At the DFT (PBEsol) level, GaNi2Ca2C in No. 71 shows an average DOS within approximately ±0.2 eV of the Fermi level of 0.433 states/eV per atom, a polycrystalline shear modulus in the Voigt-Reuss-Hill approximation of 38.36 GPa, a Young's modulus (Voigt–Reuss–Hill average) of 99.81 GPa, a VRH Poisson's ratio of 0.301, a polycrystalline P-wave velocity of 5.517 km/s and a transverse elastic wave velocity in the polycrystal of 2.944 km/s. According to HSE06 hybrid DFT, Zn2PBr in I-42d has a heat of formation of -0.58 eV/atom. According to r²SCAN+SOC, an Y4SiSe3(100) slab in No. 139 (d_slab = 11.4 Å) has an average DOS within approximately ±0.2 eV of the Fermi level of 0.316 states/eV per atom. At the PET-MAD-S 1.6 (machine-learned potential) level, Zn4Zr5Sc in No. 123 (remark: doubtful: it relaxed to a cell whose proportions differ from the given one's by over 8%) shows a stiffness matrix element C44 of 51.82 GPa, a VRH Poisson's ratio of 0.369, a polycrystalline P-wave velocity of 4.449 km/s, a transverse elastic wave velocity in the polycrystal of 2.025 km/s and a Debye temperature from elastic constants of 252.4 K. At the r2SCAN meta-GGA level, Rh2CoCu2Al5 in Amm2 shows an average DOS within approximately ±0.2 eV of the Fermi level of 0.324 states/eV per atom, an electron spin polarization in an energy window around E_F of 1.35 % and a max. atomic spin moment m_s of 1.034 μ_B. At the r2SCAN meta-GGA level, an Au12Ge(001) slab in No. 204 (d_slab = 3.8 Å) shows a surface energy of 0.95 J/m^2. According to vdW-DF3-opt2, a (0001) film of V2Ru (about 13 Å thick ({111} on the underlying cubic axes), with Ta for the outermost V) has an average DOS within approximately ±0.2 eV of the Fermi level of 0.809 states/eV per atom. According to HSE06 hybrid DFT, a (110) film of InCuAgHf (about 14 Å thick, with palladium in place of the outermost silver) has a workfunction of 4.42 eV. According to DFT (PBEsol), a Sn dopant on a Ta site in tantalum(V) oxide (Ta2O5) in No. 59 (12.5% Sn substitution) (remark: doubtful) has a total spin moment per cell of 0.303 μ_B and a max. atomic spin moment m_s of 0.041 μ_B. At the MACE-MPA-0+D3(BJ) (machine-learned potential) level, lanthanum indate (LaInO3) in No. 194 shows a heat of formation of -2.75 eV/atom. At the SevenNet-l3i5 (machine-learned potential) level, a neutral P interstitial in Cu3Na2RbP2 in No. 166 (supercell size: 32 atoms, reference: pure elements) shows a ΔE_f of 1.17 eV. According to HSE06 hybrid DFT, a Ga2Ag3Au8(110) slab in No. 65 (d_slab = 7.0 Å) (remark: doubtful) has an average DOS within approximately ±0.2 eV of the Fermi level of 0.215 states/eV per atom. At the AM05 level, a Sc dopant on an Y site in gamma-YDS in No. 14 (1/8 substitution) shows a calculated largest eigenvalue gap in the neighborhood of the Fermi level of 4.801 eV and a calculated electronic gap between occupied and empty levels of 4.801 eV. At the DFT (PBEsol) level, neutral Cu in an interstitial position in MnY2Se4 in No. 227 (supercell size: 28 atoms) (remark: doubtful: the moment doesn't fit the electron count, so bands are partly filled on this k-mesh) shows a total spin moment per cell of 19.32 μ_B and a max. atomic spin moment m_s of 4.199 μ_B. According to r2SCAN meta-GGA, a neutral Au vacancy in InAuCuBi in P3m1 (36-atom cell, from the pure elements) has a ΔE_f of 0.86 eV. At the r²SCAN+D3(BJ) level, AgPdSrBa in No. 5 shows a cell volume per atom of 30.4 Å³ per atom. At the MS1 level, the (101) surface of Sc4HfCu5 in P4/mmm (9.4 Å film) shows a workfunction of 3.60 eV. According to DFT (PBEsol), a P dopant on a Se site in MnCs2Se2 in No. 72 (1/12 substitution) (remark: not the ground state) has a total spin moment per cell of 29 μ_B and a max. atomic spin moment m_s of 4.226 μ_B. According to r2SCAN meta-GGA, a neutral Y vacancy in a sheet of YHSe2 (32-atom cell) (remark: doubtful) has an E_vac − E_VBM of 5.34 eV. At the HSE06 hybrid DFT level, an Al3Pt4Sc(11-20) slab in No. 166 (d_slab = 10.7 Å) shows an average DOS within approximately ±0.2 eV of the Fermi level of 0.290 states/eV per atom. At the SCAN+rVV10 level, the (110) surface of Pd2Au2Ag3 in C2/m (3.7 Å film) (remark: doubtful) shows an average DOS within approximately ±0.2 eV of the Fermi level of 0.518 states/eV per atom. According to HSE12s, Pb2MgN6Ge6O6 in R-3 has a calculated band gap of 4.27 eV. At the HSE06 hybrid DFT level, the (100) surface of BaPdCuSb2 in P4/nmm (4.7 Å film) shows a calculated band gap of 0.00 eV. According to MACE-MPA-0 (machine-learned potential), Si substituting for As in monazite-type LaAsO4 in P21/c (1 in 4) has a substitutional energy of -2.89 eV.